At the r²SCAN level, triclinic SnZn₄Cu₇ (P1̄, triclinic) shows a density of 8.77 g/cm³, an energy above competing phases of 59 meV/atom, a cohesive energy of 3.06 eV/atom and a states at Fermi level of 0.23 per eV per atom.
According to r²SCAN, tetragonal Ag₂BaGeS₄ (I4̄2m, tetragonal) has a density of 4.85 g/cm³, an energy above competing phases of -33 meV/atom and a cohesive energy of 3.87 eV/atom. When Ag2BaGeS4 (I-42m) is measured, the density is 4.93 g/cm³ (tetragonal, calculated from X-ray cell).
According to r²SCAN+U, CoZr2O5 (Cmcm) has a density of 4.91 g/cm³ and an energy above competing phases of 62 meV/atom.
According to r²SCAN, hexagonal Al₄Au₆Ca (P6̄m2, hexagonal) has a density of 11.09 g/cm³, a cohesive energy of 3.85 eV/atom and a states at Fermi level of 0.31 per eV per atom.
According to r²SCAN+rVV10, tetragonal BeCu₂GeSe₄ (I4̄2m, tetragonal) has a density of 5.43 g/cm³, an energy above competing phases of 35 meV/atom, a cohesive energy of 3.80 eV/atom and a states at Fermi level of 0.01 per eV per atom.
At the r²SCAN level, monoclinic ordered BeSnAs₀.₅P₁.₅ (C2, monoclinic) shows a density of 4.30 g/cm³, an energy above competing phases of 6 meV/atom and a cohesive energy of 3.68 eV/atom.
According to r²SCAN, Nd4Ga2O9 (P21/c) has a density of 6.10 g/cm³ and an energy above competing phases of 14 meV/atom.
According to r²SCAN+U+rVV10, VO₂(B) (C2/m, monoclinic) has a density of 4.07 g/cm³, an energy above competing phases of 27 meV/atom and a states at Fermi level of 0.25 per eV per atom. Experimentally, it has a density of 4.05 g/cm³ (VO2(B)).
According to r²SCAN+rVV10, orthorhombic Ti₄N (Cmmm, orthorhombic) has a density of 4.71 g/cm³, an energy above competing phases of 35 meV/atom, a cohesive energy of 5.76 eV/atom and a states at Fermi level of 0.51 per eV per atom.
According to r²SCAN+rVV10, rhombohedral SmNaSe₂ (R3̄m, rhombohedral) has a density of 5.26 g/cm³ and an energy above competing phases of -115 meV/atom.
According to r²SCAN+rVV10, tetragonal NaKSe (P4/nmm, tetragonal) has a density of 2.77 g/cm³, an energy above competing phases of 10 meV/atom and a cohesive energy of 2.90 eV/atom.
According to r²SCAN+rVV10, orthorhombic InPr₂Te (Cmcm, orthorhombic) has a density of 6.81 g/cm³, an energy above competing phases of -12 meV/atom and a states at Fermi level of 0.51 per eV per atom.
At the r²SCAN level, triclinic MoTe₇S₈O₃₂ (P1, triclinic) (spin polarization neglected) shows a density of 3.86 g/cm³ and a cohesive energy of 3.92 eV/atom.
At the r²SCAN level, AgP2 (P21/c) shows a density of 4.96 g/cm³, an energy above competing phases of 0 meV/atom and a cohesive energy of 3.26 eV/atom. In experiments on it, the density is 5.01 g/cm³.
At the r²SCAN+rVV10 level, orthorhombic CoZrP (Pnma, orthorhombic) shows a density of 7.32 g/cm³, an energy above competing phases of -75 meV/atom, a cohesive energy of 6.01 eV/atom and a states at Fermi level of 0.14 per eV per atom.
At the r²SCAN level, monoclinic SnZnCu₂TeSe₃ (Cm, monoclinic) shows a density of 5.74 g/cm³, an energy above competing phases of 28 meV/atom and a cohesive energy of 3.20 eV/atom.
According to r²SCAN, cubic CrSc₃₂Sb₃₁ (Im3̄m, cubic) has a density of 5.78 g/cm³, an energy above competing phases of 424 meV/atom, a cohesive energy of 3.97 eV/atom and a states at Fermi level of 1.02 per eV per atom.
At the r²SCAN+rVV10 level, orthorhombic GdSeI (Pmmn, orthorhombic) shows a density of 5.59 g/cm³, an energy above competing phases of 7 meV/atom and a cohesive energy of 4.72 eV/atom.
According to r²SCAN+rVV10, Tl2Zn3F8 (R-3m) has a density of 6.02 g/cm³, an energy above competing phases of 70 meV/atom and a cohesive energy of 3.66 eV/atom.
At the r²SCAN+U level, rhombohedral Ni₈Sn₇VB₁₆O₄₈ (R3̄, rhombohedral) shows a density of 5.07 g/cm³ and an energy above competing phases of 4 meV/atom.
At the r²SCAN level, tetragonal BiSnLa (P4/nmm, tetragonal) shows a density of 8.09 g/cm³, an energy above competing phases of 159 meV/atom, a cohesive energy of 3.87 eV/atom and a states at Fermi level of 0.58 per eV per atom.
According to r²SCAN, rhombohedral Ga₂Sr₃O₆ (R3̄m, rhombohedral) has a density of 4.64 g/cm³, an energy above competing phases of 53 meV/atom and a cohesive energy of 5.17 eV/atom.
At the r²SCAN level, BC8 Si shows a density of 2.54 g/cm³, an energy above competing phases of 186 meV/atom, a cohesive energy of 4.48 eV/atom and a states at Fermi level of 0.04 per eV per atom. When Si (Ia-3) is measured, the density is 2.559 g/cm³ (Si-III (gamma), cubic, metastable, after pressure release). When Si (phase not stated) is measured, the cohesive energy is 108 kcal/mol (heat of atomisation).
At the r²SCAN level, rhombohedral In₂Zn₂O₅ (R3m, rhombohedral) shows a density of 6.30 g/cm³, an energy above competing phases of 93 meV/atom and a cohesive energy of 4.08 eV/atom.
According to r²SCAN, orthorhombic CoSc₃C₄ (Immm, orthorhombic) has a density of 4.55 g/cm³, an energy above competing phases of -50 meV/atom, a cohesive energy of 6.43 eV/atom and a states at Fermi level of 0.31 per eV per atom.
According to r²SCAN, monoclinic ZrSrGeO₅ (C2/c, monoclinic) has a density of 4.87 g/cm³, an energy above competing phases of -6 meV/atom and a cohesive energy of 6.18 eV/atom.
At the r²SCAN level, cubic Al₁₆Co₈B (F4̄3m, cubic) (spin polarization neglected) shows a density of 4.69 g/cm³, a cohesive energy of 4.43 eV/atom and a states at Fermi level of 0.127 per eV per atom.
At the r²SCAN level, tetragonal Ni₅SiP (P4/mmm, tetragonal) shows a density of 7.66 g/cm³, an energy above competing phases of -19 meV/atom, a cohesive energy of 4.97 eV/atom and a states at Fermi level of 0.60 per eV per atom.
At the r²SCAN+rVV10 level, hexagonal K₃SiNO₃F₆ (P6₃/mmc, hexagonal) shows a density of 2.88 g/cm³, an energy above competing phases of -6 meV/atom and a cohesive energy of 4.48 eV/atom.
According to r²SCANh, monoclinic Ti₁₅Ca₈SiO₄₀ (Cm, monoclinic) has a density of 3.51 g/cm³ and an energy above competing phases of 44 meV/atom.
According to r²SCAN, rhombohedral GaHgSbTe (R3m, rhombohedral) has a density of 6.76 g/cm³, an energy above competing phases of 12 meV/atom, a cohesive energy of 2.24 eV/atom and a states at Fermi level of 0.00 per eV per atom.
According to r²SCAN+rVV10, rhombohedral BiAgSe₂ (R3̄m, rhombohedral) (spin polarization neglected) has a density of 8.08 g/cm³ and a cohesive energy of 3.11 eV/atom. Experimentally, BiAgSe2 (P-3m1) has a density of 7.95 g/cm³ (300 K, X-ray density).